Simulation summary

YZnCuSi₂ [I-4m2]; DFT-r2SCAN; formation energy -0.5 eV/atom
Nb₆PdGa [Pm-3]; DFT-PBEsol; formation energy -0.2 eV/atom
Sb₃GaP₄ [Pm]; DFT-r2SCAN; formation energy 0.1 eV/atom
ordered Si₀.₂₅Ge₀.₇₅C [P-43m]; DFT-PBEsol; formation energy 0.2 eV/atom
Ca₄Rh₂NiPdZn₂ [Cm]; DFT-HSE06; formation energy -0.5 eV/atom
Mg3CdS4 [Cmmm]; PET-OMat-S (machine-learned potential); formation energy -1.2 eV/atom
Hf₂VS₂Se₃Te [Cm]; r2SCAN+D3(BJ); formation energy -1.2 eV/atom
Be₂Si₂Bi₃Sb [C2]; DFT-HSE06 (remark: doubtful: it includes the strain energy of another functional's geometry); formation energy 0.2 eV/atom
Ta₂Nb₂Pt [Cm]; DFT (LDA) (remark: doubtful: it includes the strain energy of another functional's geometry); formation energy -0.3 eV/atom
SrLaCo [Cmcm]; DFT-PBEsol; formation energy 0.0 eV/atom
BaMg3Te4 [Pm-3m]; PBEsol+D3; formation energy -0.9 eV/atom
LaPd₂Ga₃ [P6/mmm]; LAK; formation energy -0.8 eV/atom
In3GaTeS3 [Pm]; DFT-r2SCAN; formation energy -0.6 eV/atom
In3Al3P5As [Cm]; r2SCAN+D4; formation energy -0.5 eV/atom
Ca4Zn2Ni3Ru [Cm]; DFT-PBEsol; formation energy -0.2 eV/atom
ordered Ga₀.₂Al₀.₈N [Imm2]; DFT-r2SCAN; formation energy -1.4 eV/atom
Sc₂GeSe [R-3m]; DFT-PBEsol; formation energy -1.3 eV/atom
TiCuZnGa [Pmmm]; DFT (LDA) (remark: doubtful: it includes the strain energy of another functional's geometry); formation energy -0.3 eV/atom
Hf2ZrTiSe8 [P3m1]; rVV10; formation energy -1.2 eV/atom
Cu₂MnZrSe₄ [Fmm2]; DFT-PBEsol; formation energy -0.5 eV/atom
BaMgO₂ [P4/nmm]; DFT-PBEsol; formation energy -2.7 eV/atom
Zn₂Sn₃O₈ [C2/m]; DFT-r2SCAN; formation energy -1.7 eV/atom
CuNiIn₃ [P3m1]; DFT-PBEsol; formation energy -0.1 eV/atom
BaCa₂I₆ [P-31m]; PET-MAD-S 1.6 (machine-learned potential); formation energy -2.1 eV/atom